DFT results

Formula & Space group & Case & Method & Remark & Result \\
\hline
Al$_4$Co$_3$Ir & P4/mmm, no. 123 & neutral Co-on-Ir antisite, 32-atom cell & DFT-PBEsol & doubtful: the average over energy may be far from the value at the Fermi level itself, and can even change the other way & electronic density of states near the Fermi level (within about 0.4 eV) 0.446 states/eV per atom \\
BiNiZr & Pmma, no. 51 & - & r²SCAN+D3(BJ) & - & electronic density of states near the Fermi level (within about 0.4 eV) 0.613 states/eV per atom \\
Ta4WTiC6 & P3m1 & Zr substituting for Ta (site 2 of 4), 1 in 16 & DFT-HSE06 & - & electronic density of states near the Fermi level (within about 0.4 eV) 0.250 states/eV per atom \\
Pt3Al & P4/mbm & Si substituting for Pt (site 3 of 3), 1 in 24 & DFT-HSE06 & - & electronic density of states near the Fermi level (within about 0.4 eV) 0.308 states/eV per atom \\
HfTiNi2Cu2In2 & P-4m2 & - & r²SCAN+SOC & - & electronic density of states near the Fermi level (within about 0.4 eV) 0.456 states/eV per atom \\
spinel Ni$_2$MnO$_4$ & - & - & DFT (LDA) & doubtful & electronic density of states near the Fermi level (within about 0.4 eV) 0.828 states/eV per atom; spin polarisation in the vicinity of the Fermi level 11.46 %; maximum local spin moment 2.565 μ_B \\
Al$_4$Ni$_3$Pt & I4/mmm, no. 139 & Sn replacing Al, 1 in 16 & r²SCAN+SOC & - & electronic density of states near the Fermi level (within about 0.4 eV) 0.414 states/eV per atom \\
Au$_6$MgBa$_2$Si & R$\bar{3}$m, no. 166 & In replacing Au, 1 in 18 & r²SCAN+SOC & - & electronic density of states near the Fermi level (within about 0.4 eV) 0.404 states/eV per atom \\
Pd$_3$Y$_2$Mg & P4/mmm, no. 123 & - & WC & - & electronic density of states near the Fermi level (within about 0.4 eV) 0.477 states/eV per atom \\
Fe3GeTe2 & P63/mmc & neutral Te interstitial, 36-atom cell & rVV10 & - & electronic density of states near the Fermi level (within about 0.4 eV) 0.829 states/eV per atom; spin polarisation in the vicinity of the Fermi level -26.16 %; net μ$_{spin}$ per cell 36.78 μ_B; maximum local spin moment 2.522 μ_B \\
GaCo$_3$Sc$_2$ & P6$_3$/mmc, no. 194 & - & DFT-r2SCAN & doubtful: the cells may be in different spin or electronic states, so their differences needn't come from the stated change & electronic density of states near the Fermi level (within about 0.4 eV) 1.203 states/eV per atom; Voigt–Reuss–Hill shear modulus 63.52 GPa; E$_{VRH}$ 167.5 GPa; elastic stiffness constant C$_{11}$ 261.0 GPa; elastic stiffness constant C$_{12}$ 94.97 GPa; elastic stiffness constant C$_{13}$ 103.0 GPa \\
Pd$_4$Pt$_2$GeSi$_2$ & P1, no. 1 & - & DFT-HSE06 & - & electronic density of states near the Fermi level (within about 0.4 eV) 0.167 states/eV per atom \\